DFT results

cubic NiCuTe [F-43m] ((001) biaxial strain, ε_∥ = -3%, ε_⊥ = 0) was studied in r²SCAN, where its mean density of states in a window of roughly ±0.2 eV centred on E_F equals 0.460 states/eV per atom, its average Fermi velocity equals 6.601 10⁵ m/s, its energy relative to the unstrained structure equals 24.63 meV/atom and its avg. in-plane stress (+ = tension) equals -8.557 GPa. Within PBEsol, hexagonal SrPtAs [P-6m2] is found to have a mean density of states in a window of roughly ±0.2 eV centred on E_F of 0.491 states/eV per atom, an average Fermi velocity of 5.856 10⁵ m/s, an intraband plasma frequency ω_p (isotropic average) of 4.779 eV, an in-plane Drude plasma frequency of 5.630 eV, a Drude plasma energy ħω_p along the c axis of 2.265 eV and a product of resistivity and electron mean free path, averaged over directions of 14.89 10⁻¹⁶ Ω m². orthorhombic MgTiAg4 [Cmmm] was studied in r2SCAN+SOC, where its mean density of states in a window of roughly ±0.2 eV centred on E_F equals 0.438 states/eV per atom. Within MS0, BaLaPd2P2 [P-3m1] (at 1.5 GPa) is found to have a mean density of states in a window of roughly ±0.2 eV centred on E_F of 0.243 states/eV per atom. tetragonal AgBi2AsS2 [I-4m2] (under an applied pressure of 1 GPa) was studied in LDA, where its mean density of states in a window of roughly ±0.2 eV centred on E_F equals 0.285 states/eV per atom. tetragonal HfRuN [P4/nmm] was studied in OFR2, where its mean density of states in a window of roughly ±0.2 eV centred on E_F equals 0.634 states/eV per atom. Within HSE06, TaTiSi2As2 [P4mm] is found to have a mean density of states in a window of roughly ±0.2 eV centred on E_F of 0.230 states/eV per atom. Within PBEsol, Ti2MoGa [Fm-3m] is found to have a mean density of states in a window of roughly ±0.2 eV centred on E_F of 0.641 states/eV per atom, an average Fermi velocity of 3.522 10⁵ m/s, a G_VRH of 57.60 GPa, a Young's modulus E in the Hill approximation of 154.8 GPa, a C11 of 214.0 GPa and a C12 of 140.9 GPa. tetragonal TaPt2Ni [I4/mmm] was studied in rev-vdW-DF2, where its mean density of states in a window of roughly ±0.2 eV centred on E_F equals 0.426 states/eV per atom and its average Fermi velocity equals 4.780 10⁵ m/s. Within PBEsol, TiRu2NiAl2 [Cmmm] (on the lattice of TiRu2RhAl2) is found to have a mean density of states in a window of roughly ±0.2 eV centred on E_F of 0.259 states/eV per atom. orthorhombic SrCaCuGa [Amm2] (keeping the SrCaPdGa lattice) was studied in LDA, where its mean density of states in a window of roughly ±0.2 eV centred on E_F equals 0.792 states/eV per atom and its average Fermi velocity equals 3.795 10⁵ m/s. monoclinic In4HgSeTe2 [P2/m] (under an applied pressure of 4 GPa) was studied in PBEsol, where its mean density of states in a window of roughly ±0.2 eV centred on E_F equals 0.357 states/eV per atom. trigonal SnGe3C2 [P3m1] (-0.8% (0001) biaxial strain) was studied in r²SCAN, where its mean density of states in a window of roughly ±0.2 eV centred on E_F equals 0.124 states/eV per atom, its energy relative to the unstrained structure equals 1.610 meV/atom and its avg. in-plane stress (+ = tension) equals -1.899 GPa. monoclinic MgAuZn [Pm] (keeping the MgRhZn lattice) was studied in vdW-DF2, where its mean density of states in a window of roughly ±0.2 eV centred on E_F equals 0.285 states/eV per atom. EuMn2Sb2 [P3m1] was studied in r2SCAN+SOC, where its mean density of states in a window of roughly ±0.2 eV centred on E_F equals 0.795 states/eV per atom, its highest spin moment of any atom equals 6.490 μ_B and its magnitude of the largest atomic orbital magnetic moment equals 0.236 μ_B. Within optB88-vdW, orthorhombic MgPt5 [Cmmm] is found to have a mean density of states in a window of roughly ±0.2 eV centred on E_F of 0.853 states/eV per atom. SrMgZn2 [R3m] was studied in PBEsol, where its mean density of states in a window of roughly ±0.2 eV centred on E_F equals 0.548 states/eV per atom, its average Fermi velocity equals 5.930 10⁵ m/s, its G_VRH equals 20.05 GPa, its Young's modulus E in the Hill approximation equals 50.58 GPa, its C11 equals 86.08 GPa and its C12 equals 23.57 GPa. Within OFR2, rhombohedral BaAg4Sb2 [R-3m] (keeping the SrAg4Sb2 lattice) is found to have a mean density of states in a window of roughly ±0.2 eV centred on E_F of 0.149 states/eV per atom. tetragonal CsKAl2Pb2 [P4mm] was studied in PBEsol (remark: doubtful), where its mean density of states in a window of roughly ±0.2 eV centred on E_F equals 0.139 states/eV per atom. Within r²SCAN, tetragonal Mg2Zr2Au2AgZn [P-4m2] is found to have a mean density of states in a window of roughly ±0.2 eV centred on E_F of 0.270 states/eV per atom. Within LDA, Zr2CoSi2 [Immm] (on the lattice of Zr2PdSi2) is found to have a mean density of states in a window of roughly ±0.2 eV centred on E_F of 0.739 states/eV per atom. SrNbO3 [P4/mbm] was studied in mBEEF, where its mean density of states in a window of roughly ±0.2 eV centred on E_F equals 0.249 states/eV per atom. Within PBEsol+SOC, tetragonal HfRh2Pt [P4/mmm] (keeping the HfRh2Ni lattice) is found to have a mean density of states in a window of roughly ±0.2 eV centred on E_F of 0.554 states/eV per atom. Within HISS, trigonal PdZnSb2 [P-3m1] is found to have a mean density of states in a window of roughly ±0.2 eV centred on E_F of 0.317 states/eV per atom and an average Fermi velocity of 6.963 10⁵ m/s.